Computed values

formula; system; theory; remark; result
adsorbed O atoms on the Ni-terminated δ-Ni2Si(100) facet (b < a < c setting); in-plane cell area 1.05 nm²; r2SCAN+rVV10//rev-vdW-DF2; "not checked against measurements; the surface itself rearranges; may be too high, as it was run without spin; may be far too high, as forms that rebuild the surface were set aside"; "average formation energy per adsorbate at a coverage of 12.4 nm⁻², relative to gas-phase O2 -2.59 eV; average formation energy per adsorbate at a coverage of 13.4 nm⁻², relative to gas-phase O2 -2.52 eV"
an adlayer of OH on Si/Ti-terminated Ti5Si3(0001); 1.44 nm² cell; optB88-vdW//rev-vdW-DF2; "not checked against measurements; its magnetic state may differ from rev-vdW-DF2's; the program warned about an electronic state"; average formation energy per adsorbate with respect to H2O and H2 gases, 2.8 adsorbates/nm² -2.11 eV
Cl/ε-TaN(10-11) (atomic adlayer, N-terminated substrate); in-plane cell area 1.12 nm²; rev-vdW-DF2; "not checked against measurements; the surface itself rearranges; lies above a mixture of thinner and denser layers in rev-vdW-DF2"; average formation energy per adsorbate at a coverage of 11.6 nm⁻², relative to gas-phase Cl2 -1.92 eV
adlayer of OH on the Al-terminated (110) surface of Al3Ti; in-plane cell area 1.4 nm²; optB88-vdW//rev-vdW-DF2; "not checked against measurements; the surface itself rearranges"; "average formation energy per adsorbate with respect to H2O and H2 gases, 10.7 adsorbates/nm² -1.55 eV; average formation energy per adsorbate with respect to H2O and H2 gases, 12.9 adsorbates/nm² -1.57 eV; average formation energy per adsorbate with respect to H2O and H2 gases, 15.0 adsorbates/nm² -1.50 eV"